harmonic transition-state theory on optB88-vdW//rev-vdW-DF2 run on Zn(C2H5)F(ads) → ZnF(ads) + C2H5(ads) on Ru(0001) (remark: the same calculation in rev-vdW-DF2 missed its lab check on barriers; the saddle is mainly another motion than the bond's breaking) finished: log10 of the forward rate constant in s⁻¹ (200 °C) = 10.1, log10 of the forward rate constant in s⁻¹ (300 °C) = 10.4, log10 of the forward rate constant in s⁻¹ (400 °C) = 10.7, log10 of the backward rate constant in s⁻¹ (300 °C, per site at unit coverages) = 6.4, log10 of the reaction probability per collision from the gas (300 °C) = 0.0
harmonic transition-state theory on r2SCAN+rVV10//rev-vdW-DF2 run on HI* dissociation into H* and I* on the Si-terminated (10-11) surface of hexagonal MoSi2 (remark: the same calculation in rev-vdW-DF2 missed its lab check on barriers) finished: log10 of the forward rate constant in s⁻¹ (200 °C) = 11.9, log10 of the forward rate constant in s⁻¹ (300 °C) = 11.9, log10 of the forward rate constant in s⁻¹ (400 °C) = 11.9, log10 of the reaction probability per collision from the gas (300 °C) = -0.3